[hybrid DFT (HSE06)] 2% biaxially compression-strained free-standing 2H-WS2 monolayer carrying a single Cl adatom (remark: such sites, shapes and spins missed their lab check): height of the Cl atom above the outermost atomic plane (q = 0) = 2.46 Å, Bader charge on Cl (q = 0) = -0.30 e, net spin magnetic moment (q = -1) = 0.0 μ_B, shortest Cl–S interatomic distance at charge -1 = 3.08 Å, height of the Cl atom above the outermost atomic plane (q = -1) = 2.52 Å, Bader charge on Cl (q = -1) = -0.74 e
[hybrid DFT (HSE06)] Cl adatom on free-standing monolayer 2H-WTe2 (remark: such sites, shapes and spins missed their lab check): height of the Cl atom above the outermost atomic plane (q = 0) = 2.42 Å, Bader charge on Cl (q = 0) = -0.52 e, net spin magnetic moment (q = -1) = 0.0 μ_B, shortest Cl–Te interatomic distance at charge -1 = 3.20 Å, height of the Cl atom above the outermost atomic plane (q = -1) = 2.49 Å, Bader charge on Cl (q = -1) = -0.77 e